Mg₂P₂Se₆ (R-3) | r²SCAN+rVV10 with independent particles and HSE06's gap, at long wavelengths | zero-frequency birefringence at the independent-particle level 0.343 | long-wavelength refractive index (IPA) 2.52
KAgTe (P4/nmm) | r²SCAN+rVV10 with independent particles and r²SCAN+rVV10's gap, at long wavelengths | zero-frequency birefringence at the independent-particle level 0.058 | long-wavelength refractive index (IPA) 2.59
I₃Cl (Pmmn) | r²SCAN+rVV10 with independent particles and HSE06's gap, at long wavelengths | zero-frequency birefringence at the independent-particle level 1.389 | long-wavelength refractive index (IPA) 2.61
magnesium hexafluorotitanate (MgTiF₆) (R-3) | r²SCAN with independent particles and HSE06's gap, at long wavelengths | zero-frequency birefringence at the independent-particle level 0.001 | long-wavelength refractive index (IPA) 1.50
Sr2CuSbI2 (R3m) | r²SCAN+rVV10 with independent particles and HSE06's gap, at long wavelengths | zero-frequency birefringence at the independent-particle level 0.364 | long-wavelength refractive index (IPA) 2.51
CsP5 (Imm2) | r²SCAN with independent particles and HSE06's gap, at long wavelengths | zero-frequency birefringence at the independent-particle level 0.549 | long-wavelength refractive index (IPA) 2.21
Ba₂TaN₃ (C2/c) | r²SCAN+rVV10 with independent particles and HSE06's gap, at long wavelengths | zero-frequency birefringence at the independent-particle level 0.062 | long-wavelength refractive index (IPA) 2.38
K2Cd2Si2O7 (P-31m) | r²SCAN with independent particles and HSE06's gap, at long wavelengths | zero-frequency birefringence at the independent-particle level 0.005 | long-wavelength refractive index (IPA) 1.73
Li₄CaSn₄Te₇ (P3m1) | r²SCAN+rVV10 with independent particles and HSE06's gap, at long wavelengths | zero-frequency birefringence at the independent-particle level 0.311 | long-wavelength refractive index (IPA) 4.28
calcium nitride bromide (Ca₂NBr) (R-3m) | r²SCAN with independent particles and HSE06's gap, at long wavelengths | zero-frequency birefringence at the independent-particle level 0.030 | long-wavelength refractive index (IPA) 2.09
Tl₂P₂S₆ (Immm) | r²SCAN with independent particles and optB86b-vdW's gap, at long wavelengths | zero-frequency birefringence at the independent-particle level 0.219 | long-wavelength refractive index (IPA) 2.67